Relaxed structures from a DFT study of these cases:
- the reaction Sc* + NH3(g) → Sc(NH3)* at a top Sc atom (originally bonded to 6 F) on ScF3(100) at its sixfold site
- the reaction Sc(NH3)* + 3 F* → Sc vacancy + ScF3(NH3)(g) at a top Sc atom (originally bonded to 6 F) on ScF3(100) at its sixfold site
- the reaction Sc* + 3 F* → Sc vacancy + ScF3(g) at a top Sc atom (originally bonded to 6 F) on ScF3(100) at its sixfold site
- the reaction Sc* + 3 F* + NH3(g) → Sc vacancy + ScF3(NH3)(g) at a top Sc atom (originally bonded to 6 F) on ScF3(100) at its sixfold site
- the etch reaction ScF3(s) + NH3(g) → ScF3(NH3)(g) of bulk ScF3 (Pm-3m)
- a top Sc atom (originally bonded to 6 F) carrying 1 NH3 on ScF3(100) at its sixfold site

They can include metastable forms and reference structures, such as a clean host or a free molecule. Learned potentials proposed many of the starting structures, and made any amorphous part.

A slab (F90H3NSc30), relaxed in r2SCAN+rVV10 with the first 35 atoms held:
124
Lattice="12.7155 0 0 0 12.7155 0 0 0 32.5" pbc="T T F"
F 8.837 1.39 6.002
F 1.21 3.934 6.002
F 6.298 6.477 6
F 11.379 9.02 6.001
F 3.749 11.561 6.002
Sc 8.912 1.263 7.825
Sc 1.282 3.806 7.824
Sc 6.368 6.349 7.822
Sc 11.455 8.892 7.823
Sc 3.825 11.435 7.824
F 10.866 0.598 7.906
F 0.639 1.844 7.917
F 3.237 3.141 7.907
F 5.725 4.387 7.915
F 8.323 5.684 7.906
F 10.812 6.931 7.918
F 0.694 8.227 7.903
F 3.183 9.474 7.919
F 5.78 10.771 7.904
F 8.268 12.017 7.918
F 4.487 0.663 8.087
F 6.963 1.904 8.101
F 9.573 3.205 8.089
F 12.049 4.447 8.099
F 1.943 5.748 8.091
F 4.419 6.989 8.096
F 7.029 8.292 8.088
F 9.506 9.533 8.1
F 12.117 10.835 8.087
F 1.877 12.076 8.102
Sc 0.005 0.001 8.293
Sc 5.091 2.544 8.293
Sc 10.177 5.087 8.293
Sc 2.548 7.63 8.292
Sc 7.634 10.173 8.293
F 8.992 1.162 10.02
F 1.356 3.696 9.971
F 6.428 6.222 9.969
F 11.541 8.794 9.967
F 3.932 11.315 9.972
F 12.595 0.161 10.199
F 4.992 2.673 10.208
F 10.086 5.23 10.205
F 2.451 7.753 10.21
F 7.52 10.316 10.205
Sc 1.282 3.805 11.921
Sc 6.365 6.347 11.922
F 6.951 8.272 11.947
Sc 11.447 8.892 11.916
Sc 3.824 11.436 11.921
F 1.895 12.031 11.851
F 4.413 0.644 12.031
Sc 8.911 1.258 12.021
F 6.971 1.861 11.98
F 9.527 3.196 12.034
F 12.074 4.411 11.959
F 1.873 5.731 12.044
F 4.429 6.945 11.982
F 9.521 9.487 11.955
F 12.062 10.82 12.007
F 0.697 1.884 12.186
F 3.188 3.216 12.214
F 5.768 4.438 12.197
F 8.277 5.759 12.227
F 10.863 6.988 12.162
F 0.645 8.302 12.228
F 3.226 9.523 12.189
F 8.318 12.038 12.206
Sc 0.023 12.703 12.217
F 10.852 0.649 12.279
Sc 5.101 2.534 12.272
Sc 10.183 5.078 12.263
Sc 2.549 7.624 12.27
Sc 7.631 10.154 12.263
F 5.721 10.842 12.276
F 8.792 1.389 14.015
F 1.143 3.883 13.994
F 6.257 6.513 13.988
F 11.339 9.06 13.989
F 3.579 11.589 13.989
F 5.122 2.453 14.228
F 10.336 5.084 14.209
F 2.614 7.539 14.231
F 7.692 9.89 14.2
F 0.357 12.514 14.18
F 10.912 0.595 15.648
Sc 1.277 3.821 15.901
Sc 6.356 6.375 15.902
Sc 11.419 8.895 15.895
Sc 3.781 11.463 15.894
F 8.27 12.034 15.866
F 5.635 10.797 16.018
Sc 8.936 1.23 16.076
F 3.131 3.174 16.071
F 9.569 3.163 16.072
F 8.232 5.746 16.065
F 10.854 7.032 16.148
F 0.59 8.296 16.085
F 5.739 4.503 16.162
F 1.9 5.666 16.248
F 3.156 9.594 16.151
Sc 12.708 12.704 16.165
F 4.403 0.583 16.25
F 0.678 1.908 16.266
F 7.02 1.871 16.28
F 12.152 4.399 16.332
Sc 10.169 5.056 16.342
F 4.491 6.984 16.298
F 6.977 8.205 16.324
F 9.594 9.514 16.33
Sc 7.615 10.187 16.321
F 12.088 10.767 16.342
Sc 5.116 2.538 16.367
Sc 2.539 7.633 16.365
F 1.921 12.06 16.475
F 9.461 0.969 17.876
F 7.509 10.377 18.142
F 4.88 2.627 18.185
F 10.095 5.155 18.173
F 2.405 7.741 18.192
N 12.087 0.214 18.325
H 11.094 0.51 18.303
H 12.593 0.914 18.857
H 12.124 12.072 18.867

A slab (F90H3NSc30), relaxed in r2SCAN+rVV10 with the first 35 atoms held:
124
Lattice="12.7155 0 0 0 12.7155 0 0 0 32.5" pbc="T T F"
F 8.837 1.39 6.002
F 1.21 3.934 6.002
F 6.298 6.477 6
F 11.379 9.02 6.001
F 3.749 11.561 6.002
Sc 8.912 1.263 7.825
Sc 1.282 3.806 7.824
Sc 6.368 6.349 7.822
Sc 11.455 8.892 7.823
Sc 3.825 11.435 7.824
F 10.866 0.598 7.906
F 0.639 1.844 7.917
F 3.237 3.141 7.907
F 5.725 4.387 7.915
F 8.323 5.684 7.906
F 10.812 6.931 7.918
F 0.694 8.227 7.903
F 3.183 9.474 7.919
F 5.78 10.771 7.904
F 8.268 12.017 7.918
F 4.487 0.663 8.087
F 6.963 1.904 8.101
F 9.573 3.205 8.089
F 12.049 4.447 8.099
F 1.943 5.748 8.091
F 4.419 6.989 8.096
F 7.029 8.292 8.088
F 9.506 9.533 8.1
F 12.117 10.835 8.087
F 1.877 12.076 8.102
Sc 0.005 0.001 8.293
Sc 5.091 2.544 8.293
Sc 10.177 5.087 8.293
Sc 2.548 7.63 8.292
Sc 7.634 10.173 8.293
F 8.987 1.159 10.029
F 1.358 3.7 9.984
F 6.411 6.239 9.976
F 11.518 8.802 9.97
F 3.901 11.28 9.976
F 12.603 0.162 10.203
F 4.974 2.701 10.194
F 10.12 5.202 10.207
F 2.48 7.772 10.21
F 7.541 10.348 10.201
F 4.396 0.666 11.848
Sc 1.287 3.816 11.934
F 6.936 8.292 11.856
Sc 11.44 8.89 11.921
Sc 3.826 11.457 11.924
F 1.885 12.022 11.894
Sc 8.905 1.243 12.029
F 6.965 1.857 11.987
F 12.079 4.395 12.008
F 1.858 5.748 12.047
Sc 6.365 6.357 11.951
F 4.415 6.937 12.03
F 9.514 9.474 11.995
F 12.038 10.829 12.024
F 9.518 3.181 12.062
F 5.785 4.42 12.109
F 0.708 1.889 12.198
Sc 5.096 2.536 12.22
F 3.202 3.244 12.236
F 8.287 5.756 12.192
F 10.873 6.977 12.168
F 0.646 8.325 12.178
F 3.232 9.548 12.247
F 8.329 12.022 12.209
Sc 0.017 12.709 12.22
F 10.85 0.664 12.295
Sc 10.177 5.07 12.263
Sc 2.548 7.644 12.267
Sc 7.617 10.142 12.257
F 5.722 10.871 12.266
F 8.732 1.319 14.034
F 1.229 3.882 14.028
F 6.361 6.645 13.971
F 11.379 9.025 14.001
F 3.668 11.765 14.009
F 4.976 2.027 14.15
F 10.313 5.041 14.21
F 2.514 7.589 14.228
F 7.616 9.847 14.193
F 0.333 12.539 14.192
F 5.568 4.37 14.793
F 10.861 0.548 15.679
Sc 1.267 3.865 15.937
Sc 6.222 6.064 15.863
Sc 11.389 8.855 15.908
Sc 3.815 11.621 15.922
Sc 5.183 2.803 16.005
F 8.138 5.514 16.021
F 8.182 11.931 15.954
Sc 8.876 1.127 16.085
F 9.575 3.056 16.089
F 10.804 6.987 16.129
F 3.15 9.714 16.086
F 5.61 10.837 16.088
F 3.182 3.262 16.248
F 4.391 6.833 16.161
F 0.561 8.298 16.188
Sc 12.686 12.703 16.167
F 0.685 1.925 16.271
F 6.966 1.958 16.254
F 12.126 4.371 16.31
Sc 10.104 4.985 16.321
F 1.834 5.721 16.289
Sc 2.553 7.715 16.341
F 6.874 7.985 16.288
F 9.546 9.448 16.297
Sc 7.525 9.989 16.315
F 12.065 10.759 16.327
F 4.425 0.769 16.424
F 1.925 12.137 16.495
F 5.709 4.419 17.149
F 9.365 0.905 17.901
F 7.467 10.144 18.142
F 10.078 5.11 18.154
F 2.56 7.843 18.173
N 12.027 0.21 18.323
H 11.019 0.443 18.293
H 12.48 0.954 18.844
H 12.119 12.083 18.882

A slab (F90H3NSc30), relaxed in r2SCAN+rVV10 with the first 35 atoms held:
124
Lattice="12.7155 0 0 0 12.7155 0 0 0 32.5" pbc="T T F"
F 8.837 1.39 6.002
F 1.21 3.934 6.002
F 6.298 6.477 6
F 11.379 9.02 6.001
F 3.749 11.561 6.002
Sc 8.912 1.263 7.825
Sc 1.282 3.806 7.824
Sc 6.368 6.349 7.822
Sc 11.455 8.892 7.823
Sc 3.825 11.435 7.824
F 10.866 0.598 7.906
F 0.639 1.844 7.917
F 3.237 3.141 7.907
F 5.725 4.387 7.915
F 8.323 5.684 7.906
F 10.812 6.931 7.918
F 0.694 8.227 7.903
F 3.183 9.474 7.919
F 5.78 10.771 7.904
F 8.268 12.017 7.918
F 4.487 0.663 8.087
F 6.963 1.904 8.101
F 9.573 3.205 8.089
F 12.049 4.447 8.099
F 1.943 5.748 8.091
F 4.419 6.989 8.096
F 7.029 8.292 8.088
F 9.506 9.533 8.1
F 12.117 10.835 8.087
F 1.877 12.076 8.102
Sc 0.005 0.001 8.293
Sc 5.091 2.544 8.293
Sc 10.177 5.087 8.293
Sc 2.548 7.63 8.292
Sc 7.634 10.173 8.293
F 8.981 1.158 9.974
F 1.368 3.757 9.973
F 6.448 6.229 9.969
F 11.527 8.848 10.018
F 3.88 11.342 9.97
F 12.596 0.061 10.205
F 5.017 2.669 10.211
F 10.087 5.171 10.208
F 2.462 7.73 10.208
F 7.544 10.313 10.204
Sc 8.91 1.265 11.923
Sc 1.28 3.812 11.926
Sc 6.368 6.352 11.921
F 4.444 6.948 11.932
Sc 3.825 11.439 11.921
F 4.418 0.653 12.02
F 0.691 1.893 12.005
F 6.986 1.871 12.015
F 9.513 3.183 12.027
F 12.072 4.407 12.018
F 6.969 8.277 12.002
Sc 11.456 8.892 12.021
F 9.521 9.522 12.009
F 1.892 12.044 11.995
F 1.881 5.725 12.11
F 10.853 6.96 12.118
Sc 0.013 0.011 12.231
F 10.825 0.67 12.217
F 3.193 3.217 12.222
F 5.768 4.437 12.201
F 8.271 5.746 12.22
F 0.676 8.299 12.224
F 3.236 9.53 12.175
F 12.072 10.84 12.167
F 5.727 10.855 12.189
F 8.305 12.076 12.184
Sc 5.094 2.54 12.273
Sc 10.179 5.083 12.276
Sc 2.564 7.625 12.273
Sc 7.638 10.168 12.264
F 8.87 1.364 13.999
F 1.142 3.721 14.011
F 6.252 6.489 13.99
F 11.331 8.875 14.016
F 3.7 11.565 13.998
F 0.195 0.283 14.205
F 5.152 2.414 14.233
F 10.225 4.977 14.232
F 2.785 7.51 14.212
F 7.586 10.106 14.214
F 12.114 10.892 15.691
Sc 8.894 1.283 15.909
Sc 1.249 3.775 15.926
Sc 6.339 6.363 15.906
F 0.673 8.231 15.859
Sc 3.823 11.431 15.905
F 3.117 3.118 16.107
F 5.728 4.471 16.116
F 8.202 5.713 16.144
Sc 11.484 8.917 16.078
F 9.547 9.539 16.113
F 5.677 10.825 16.126
F 8.312 12.124 16.13
F 9.534 3.115 16.233
F 1.909 5.609 16.21
F 10.839 6.997 16.185
F 3.199 9.576 16.172
Sc 0.007 12.686 16.196
F 4.424 0.568 16.288
F 10.799 0.657 16.286
F 7.045 1.868 16.296
F 12.117 4.374 16.275
F 4.5 6.942 16.349
Sc 2.525 7.605 16.336
F 6.966 8.207 16.277
Sc 5.083 2.532 16.368
Sc 10.169 5.105 16.38
Sc 7.656 10.156 16.351
F 1.943 12.066 16.375
F 0.651 1.906 16.475
F 11.762 9.399 17.888
F 4.995 2.623 18.198
F 10.098 5.028 18.21
F 2.388 7.695 18.162
F 7.599 10.312 18.18
H 12.229 11.035 18.313
N 12.483 12.038 18.35
H 0.605 12.108 18.919
H 11.744 12.504 18.867
